Simulation summary

Crystal, System, Theory, Remark, Result
"freestanding ZrO2 membrane with (-111) faces and 6 cation layers, derived from the monoclinic P21/c polymorph", "bare, doped with 2 Nd for Zr and 1 O vacancy per 44 Å² cell, dopants in the outermost cation layer", one-shot HSE06 on r²SCAN+rVV10 orbitals and geometries, not checked against measurements, Nd dopant solution energy vs. hexagonal Nd2O3 taken in and monoclinic ZrO2 expelled -0.526 eV per Nd
O interstitial near the amorphous ZrO2/amorphous Al2O3 interface, "4.3 Å into the amorphous ZrO2 from interface 1, bonded to 1 O + 2 Zr at charge +2, bonded to 3 Zr at charge -2", r2SCAN meta-GGA, one site in one model; its depth differs with its charge; the same calculation in HSE06 missed its lab check, U_eff (q = 0) 1.37 eV; U_eff (q = -1) -0.78 eV
gas-phase abstraction Cu(P(CH3)3)Cp + O → Cu(P(CH2)(CH3)2)Cp + OH, -, transition-state theory with Eckart tunneling on ωB97M-V//ωB97X-D3(BJ), "not checked against measurements; in ωB97M-V at 300 °C it's limited by collisions, so only an upper bound; overstated, as the saddle lies below the reactants; the pair may be trapped as a complex", high-pressure-limit log₁₀(reaction efficiency per collision) at 100 °C 0.0; high-pressure-limit log₁₀(reaction efficiency per collision) at 200 °C 0.0; high-pressure-limit log₁₀(reaction efficiency per collision) at 300 °C 0.0; high-pressure-limit log₁₀(reaction efficiency per collision) at 400 °C 0.0
"AsH3 on defective single-layer MoS2 (unsupported), with 1 in 16 S sites of the top S layer vacant", "coverage 0.72 per nm², intact", r²SCAN+rVV10, not checked against measurements, binding energy to the surface (negative if bound) -0.24 eV
amorphous In-Ga-Zn oxide (In:Ga:Zn = 1:2:1), "O atom (bonded to 1 Ga and 3 Zn; 3.76 Å from the defect) at interstitial H (charge -1; as H on metal; nearest metals Ga at 1.6 Å, Zn at 2.1 Å, In at 2.8 Å, Zn at 3.0 Å and Zn at 3.2 Å)", r2SCAN meta-GGA, such values missed their lab check; a learned potential made the glass; usually not the lowest form at this charge, ¹⁷O QCC (C_Q) 2.20 MHz; asymmetry parameter of the nuclear quadrupole interaction 0.76
ordered In0.5Ga0.5As, "recoiling As atom, CuAu-ordered zinc blende structure, bonded to 2 Ga and 2 In, 144-atom cell at 0 K, kicked about 3° off [1-11], 5° from pointing at a bonded neighbour, on a line that passes 0.2 Å from the Ga atom 2.5 Å ahead, one trajectory after a recoil of 9.95 eV", RPBE on r²SCAN geometries, not checked against measurements, max. PE over trajectory frames (perfect lattice taken as zero) 6.89 eV
gaseous MoOF2, name: difluorooxomolybdenum, G0W0@ωB97X-D3(BJ)//ωB97X-D3(BJ), not checked against measurements, "ionisation energy of occupied level 1, counted from the highest, degenerate levels grouped 10.0 eV; ionisation energy of occupied level 2, counted from the highest, degenerate levels grouped 10.2 eV; ionisation energy of occupied level 3, counted from the highest, degenerate levels grouped 13.6 eV; ionisation energy of occupied level 4, counted from the highest, degenerate levels grouped 13.9 eV; ionisation energy of occupied level 5, counted from the highest, degenerate levels grouped 14.1 eV; ionisation energy of occupied level 6, counted from the highest, degenerate levels grouped 14.2 eV"
dissociation of adsorbed SiH3Cl into adsorbed SiH3 and Cl on CH2CHCH2-precovered Ni/Si-terminated NiSi(111) (1.7 CH2CHCH2/nm²), 1.16 nm² cell, optB88-vdW//rev-vdW-DF2, the same calculation in rev-vdW-DF2 missed its lab check on clean surfaces' barriers; the clean surface was searched harder than the layer; it binds differently on the clean surface, "change in transition-state energy from the clean surface, with both energies relative to the gas -0.37 eV"